Simulation summary

DFT-r2SCAN predicts that the (101) face of LaMnN2 (space group No. 59) (outermost layer La, subsurface MnN) (remark: The ionisation energy lies outside the usual range, so it may be wrong) has an isotropic part of the surface stress tensor (positive for tension) of 2.6 N/m.

DFT-HSE06 gives the (001) face of Ga2GeS (space group No. 122) (outermost layer a half-occupied layer of Ga, subsurface GeS, from the bulk band edges) an E_vac − E_VBM of 5.09 eV.

r2SCAN with HSE06 band edges gives La on Ca's site in CaInF5 (space group C2/c) a ZPL position for hole capture by a center of charge 0 of 5.65 eV, a relaxation energy for hole capture in charge state 0 of 2.40 eV, a mean phonon energy ħω for hole capture at q = 0 of 43 meV, a lower bound on the Huang–Rhys factor S for hole capture in charge state 0 of 55.7, a classical barrier ΔEb for non-radiative hole capture in the 0 charge state of 1.10 eV and an emission peak energy for radiative hole capture in charge state 0 of 3.25 eV.

r2SCAN with HSE06 band edges predicts that carbon substituting for phosphorus in AsBe2Ge2P3 (space group No. 5) (2b (0 0.78 0.5), allowed μi giving the lowest defect E_form) has a defect formation energy at mid-gap of 1.78 eV.

DFT-r2SCAN gives the (001) face of AgCuHgSe4Si (space group No. 82) (outermost layer Ag (out of AgCu), subsurface 2 Se and, on the other side, outermost layer Cu (out of AgCu), subsurface 2 Se) a mean E_surf of 0.26 J m⁻² and a mean direction-averaged surface stress (tensile positive) of 0.3 N/m.

r2SCAN+rVV10 gives the (011) surface of FeS6F2 (space group P-1) (ending in S over S and F) a calculated band gap energy at the crystal face of 1.23 eV.

r2SCAN with HSE06 band edges predicts that cadmium substituting for silver in Ag4K2S3 (space group No. 12) (Wyckoff 4i, x = 0.09, y = 0, z = 0.01, growth conditions giving the defect its lowest formation energy) has a defect formation energy at mid-gap of 0.57 eV.

r2SCAN+rVV10 predicts that the (001) face of I10OsY6 (space group No. 2) (outermost layer I, subsurface I and I, from the bulk band edges) has an electron affinity of 3.93 eV.